DFT results

When Ag substituting for Pt (next to 8 Ni and 4 Pt) in Fe3Pt2Pd2Ni3 in P4mm (12.5% Ag) is calculated with GGA-PBEsol, the mean density of states in a window of roughly ±0.4 eV centred on EF is 1.043 states/eV per atom, the spin polarization around the Fermi energy is -46.10 %, the total magnetic moment per cell is 46.14 μB and the largest local magnetic moment (spin contribution) is 2.972 μB.
We ran HSE06 on Nb4Mo2SiGe3 in Amm2, no. 38 and found that its mean density of states in a window of roughly ±0.4 eV centred on EF is 0.479 states/eV per atom and its enthalpy of mixing ΔH_mix from the P4/mbm end members Nb2MoSi2 and Nb2MoGe2 is 0.383 meV per atom.
We ran r²SCAN on a neutral Nb vacancy (site 3 of 3) in Nb3CN2 in P-6m2 (48-atom cell) and found that its mean density of states in a window of roughly ±0.4 eV centred on EF is 0.344 states/eV per atom.
We ran HISS on WMo5N6 in R32 and found that its mean density of states in a window of roughly ±0.4 eV centred on EF is 0.450 states/eV per atom.
We ran v2-sregTM on Sr3MgP in Pm-3m and found that its mean density of states in a window of roughly ±0.4 eV centred on EF is 0.878 states/eV per atom.
When Nb14PtSn in Cmmm, no. 65 is calculated with LDA, the mean density of states in a window of roughly ±0.4 eV centred on EF is 1.043 states/eV per atom.
When a neutral missing Sc atom in Sc2IrCrO8 in Cmmm, no. 65 (24-atom simulation cell) is calculated with LDA, the mean density of states in a window of roughly ±0.4 eV centred on EF is 0.444 states/eV per atom, the spin polarization around the Fermi energy is 0.05 %, the total magnetic moment per cell is 0.985 μB and the largest local magnetic moment (spin contribution) is 1.001 μB.
When PdSnTe4 in P21/c, no. 14 is calculated with MS-B86bl, the mean density of states in a window of roughly ±0.4 eV centred on EF is 0.526 states/eV per atom.
We ran r²SCAN on a neutral Sn vacancy in AgSnF6 in P-1 (32-atom cell) and found that its mean density of states in a window of roughly ±0.4 eV centred on EF is 0.327 states/eV per atom.
We ran GGA-PBEsol on HfAuZn4 in Cmmm, no. 65 and found that its mean density of states in a window of roughly ±0.4 eV centred on EF is 0.349 states/eV per atom.
We ran GGA-PBEsol on a Ge atom occupying a Ga lattice site in CaMg5Ga2 in Immm, no. 71 (site fraction 1/6) and found that its mean density of states in a window of roughly ±0.4 eV centred on EF is 0.381 states/eV per atom.
When a Cd atom occupying a Ca lattice site in Ca3InO in Pm-3m, no. 221 (site fraction 1/21) is calculated with GGA-PBEsol, the mean density of states in a window of roughly ±0.4 eV centred on EF is 0.465 states/eV per atom.
When YB2C in Pbam is calculated with BEEF-vdW, the mean density of states in a window of roughly ±0.4 eV centred on EF is 0.208 states/eV per atom.
When a neutral N interstitial in Yb5Ag3 in Fmmm (32-atom cell) is calculated with MGGAC, the mean density of states in a window of roughly ±0.4 eV centred on EF is 0.526 states/eV per atom.
When a Si atom occupying a Ge lattice site in Fe6AlGe in P4/mmm, no. 123 (site fraction 1/4) is calculated with r²SCAN, the mean density of states in a window of roughly ±0.4 eV centred on EF is 0.455 states/eV per atom, the spin polarization around the Fermi energy is -11.59 %, the total magnetic moment per cell is 58.8 μB and the largest local magnetic moment (spin contribution) is 2.639 μB.
When a Ru atom occupying an Os lattice site in PuOsB4 in Cmmm, no. 65 (site fraction 1/4) is calculated with LDA (remark: not the ground state), the mean density of states in a window of roughly ±0.4 eV centred on EF is 0.899 states/eV per atom, the spin polarization around the Fermi energy is 70.76 %, the total magnetic moment per cell is 17.9 μB and the largest local magnetic moment (spin contribution) is 4.086 μB.
When an Au atom occupying a Cu lattice site (site 1 of 3) in Ca2Cu4Ga3Si in P-4m2, no. 115 (with 25% gold) is calculated with HSE06 (remark: doubtful), the mean density of states in a window of roughly ±0.4 eV centred on EF is 0.329 states/eV per atom.
We ran MS-B86bl on a P atom occupying a Se lattice site (site 1 of 3) in Cu3SbSe4 in Pmn21, no. 31 (site fraction 1/16) and found that its mean density of states in a window of roughly ±0.4 eV centred on EF is 0.341 states/eV per atom.
When a F atom occupying an O lattice site (site 3 of 3) in Ba2YFe3O8 in P4/mmm, no. 123 (with 12.5% fluorine) is calculated with GGA-PBEsol (remark: not the ground state), the mean density of states in a window of roughly ±0.4 eV centred on EF is 0.426 states/eV per atom, the spin polarization around the Fermi energy is -62.13 %, the total magnetic moment per cell is 11.85 μB and the largest local magnetic moment (spin contribution) is 3.360 μB.
When a Cl atom occupying a S lattice site (site 1 of 2) in Y8CP3S4 in R-3m, no. 166 (site fraction 1/8) is calculated with HSE06, the mean density of states in a window of roughly ±0.4 eV centred on EF is 0.260 states/eV per atom.
When a neutral missing La atom in La2Ir4CuAs3 in P-4m2, no. 115 (30-atom simulation cell) is calculated with GGA-PBEsol, the mean density of states in a window of roughly ±0.4 eV centred on EF is 0.466 states/eV per atom.
When a sheet of Ti2CF2 is calculated with HSE06, the mean density of states in a window of roughly ±0.4 eV centred on EF is 0.261 states/eV per atom.
When Y3Sc3RuBi2 in P31m is calculated with SOGGA11, the mean density of states in a window of roughly ±0.4 eV centred on EF is 0.945 states/eV per atom.
We ran rVV10 on As substituting for Se (site 6 of 6) in HfTiSSe3 in P3m1 (1 in 18) and found that its mean density of states in a window of roughly ±0.4 eV centred on EF is 0.402 states/eV per atom.
We ran r²SCAN+SOC on a Hf atom occupying a vanadium lattice site in ZrVGe in I4/mmm, no. 139 (site fraction 1/10) and found that its mean density of states in a window of roughly ±0.4 eV centred on EF is 0.580 states/eV per atom.
When a Zn atom occupying a Fe lattice site in D019 Fe3Sn in P63/mmc, no. 194 (site fraction 1/18) is calculated with r²SCAN+rVV10, the mean density of states in a window of roughly ±0.4 eV centred on EF is 0.528 states/eV per atom, the spin polarization around the Fermi energy is -33.26 %, the total magnetic moment per cell is 45.6 μB and the largest local magnetic moment (spin contribution) is 2.827 μB.
We ran HSE06 on Zr2Sc4CoBi2 in Amm2, no. 38 and found that its mean density of states in a window of roughly ±0.4 eV centred on EF is 0.617 states/eV per atom.
We ran GGA-PBEsol on β-TiCu4 and found that its mean density of states in a window of roughly ±0.4 eV centred on EF is 0.416 states/eV per atom.
When La2Rh2Au in P2/m, no. 10 is calculated with r²SCAN-L, the mean density of states in a window of roughly ±0.4 eV centred on EF is 0.628 states/eV per atom.
We ran GGA-PBEsol on a neutral missing Pt atom (site 1 of 4) in CrPt9Cu2 in P4/mmm, no. 123 (48-atom simulation cell) and found that its mean density of states in a window of roughly ±0.4 eV centred on EF is 0.989 states/eV per atom, its spin polarization around the Fermi energy is 14.08 %, its total magnetic moment per cell is 9.638 μB and its largest local magnetic moment (spin contribution) is 2.313 μB.
When Br substituting for F in RbCuFCl2 in I4/mcm (1 in 6) is calculated with r²SCAN, the mean density of states in a window of roughly ±0.4 eV centred on EF is 0.206 states/eV per atom.
When a neutral missing Cu atom (11-fold site) in TiCu2Al3 in Pm, no. 6 (24-atom simulation cell) is calculated with GGA-PBEsol, the mean density of states in a window of roughly ±0.4 eV centred on EF is 0.465 states/eV per atom.